Crystal	Symmetry	System	Method	Remark	Result
InGa4P3As2	No. 160	+1.5% uniaxial strain along [11-20], other dimensions held	hybrid DFT (HSE06)	-	mean NN distance 2.406 Å; shortest In nearest-neighbour distance 2.501 Å; distance from In to its farthest first-shell neighbor 2.640 Å
Cd5SeTe4	I-4	-	PET-OMAD-S (machine-learned potential)	-	atomic volume 33 Å³ per atom
Ti2W2CN3	No. 25	-	HSE03	-	atomic volume 10 Å³ per atom
CsKAg2O4	No. 5	-2% biaxial strain in the (001) plane	r2SCAN+D3(BJ)	without LO-TO splitting	ω_max(Γ) 599 cm-1
YAlSi	No. 189	-	optB88-vdW	doubtful: it includes the strain energy of another functional's geometry	formation energy per atom -0.6 eV per atom
Na2AgAsSe4	No. 82	-	hybrid DFT (HSE06)	-	formation energy per atom -0.6 eV per atom
RbO3Br	No. 160	-	LAK	-	atomic volume 18 Å³ per atom
HfZrS4	P-3m1	-	B3PW91	-	calculated E_g 2.1 eV
SrPbBr2Cl2	P-4m2	-	r2SCAN+rVV10	-	atomic volume 31 Å³ per atom
GaAlP2	P-4m2	-0.8% biaxial strain in the (110) plane	PET-OMat-S (machine-learned potential)	-	mean κ_lat (T = 300 K) 38.84 W m-1 K-1; phonon thermal conductivity perpendicular to the c-axis at 300 K 44.00 W m-1 K-1; lattice thermal conductivity κ_L along c at 300 K 28.52 W m-1 K-1; isotopically pure lattice thermal conductivity κ_pure at 300 K, averaged over x, y and z 39.91 W m-1 K-1
K2ClBr	No. 123	-	hybrid DFT (HSE06)	-	density ρ 2.319 g/cm3; mean NN distance 3.259 Å; lattice parameter a 4.611 Å; c lattice constant 6.519 Å; average K-site bond length (6 nearest neighbors) 3.260 Å
Hf3VN4	P-6m2	-	r2SCAN+SOC	-	atomic volume 11 Å³ per atom
ZnAu	No. 166	1 + 1 superlattice	r2SCAN+SOC	-	electronic density of states near the Fermi level (within about 0.4 eV) 0.286 states/eV per atom
Co2Al2Si	No. 164	-	hybrid DFT (HSE06)	-	calculated E_g 0.0 eV
Nb2MoZn	No. 123	-	SCAN	-	electronic density of states near the Fermi level (within about 0.2 eV) 0.457 states/eV per atom
Na4GaICl4	No. 12	-	DFT (r2SCAN)	-	average ε_∞ 3.029; mean long-wavelength refractive index 1.740